## MoWSeSTe2 (space group P3m1), P substitutional on Se (PSe), 1 of 4 replaced
PET-OMat-S (machine-learned potential) results
remark: doubtful: it includes the strain energy of another functional's geometry
energy of substitution: 0.93 eV

## Al5Ag (space group C2/m), Cd substitutional on Ag (CdAg), 1 of 6 replaced
PET-OMAD-S (machine-learned potential) results
energy of substitution: 0.50 eV